{"formula": "platinum silicide", "sg": "P6_3/mmc", "xc": "GGA-PBE", "density of electronic states g(E) within roughly 0.2 eV on either side of the Fermi level [states/eV per atom]": 0.372, "⟨vF⟩ [10⁵ m/s]": 8.535, "relative energy E_rel (reference: Pnma structure) [meV atom⁻¹]": 93.44}
{"formula": "rock-salt manganese(II) sulfide", "case": "biaxial ε∥ = -1.2%, (001) plane", "xc": "rev-vdW-DF2", "remark": "not the ground state", "density of electronic states g(E) within roughly 0.2 eV on either side of the Fermi level [states/eV per atom]": 0.638, "⟨vF⟩ [10⁵ m/s]": 5.486, "spin polarization around the Fermi energy [%]": -20.71, "largest local spin magnetic moment μ_spin [μB]": 3.875, "strain energy per atom [meV atom⁻¹]": 2.820, "direction-averaged in-plane stress σip (positive for tension) [GPa]": -2.241, "experiment": "unstrained MnS (α, Fm-3m): ordered moment 5 μB (for Mn, 4.2 K)"}